First-principles data

crystal  space group  case  functional  remark  result
ordered LiTa0.5Nb0.5O3  C2  ε = +1% along [001], all other strain components zero  HSE06@PBE  -  theoretical minimum direct band gap 5.883 eV
Dy2O2Te (dysprosium oxytelluride)  I4/mmm  (001) plane strained biaxially by +1.5%  CHGNet 0.3.0 (machine-learned potential)  -  total energy per atom referenced to zero strain 4.422 meV/atom; half-trace of the in-plane stress tensor (compression negative) 2.433 GPa
Gd3Ir6In5  Immm  -  PBE+U  -  formation enthalpy -0.42 eV atom⁻¹
SnGe4Pb  P3m1  -  rSCAN  doubtful: it includes the strain energy of another functional's geometry  formation enthalpy 0.13 eV atom⁻¹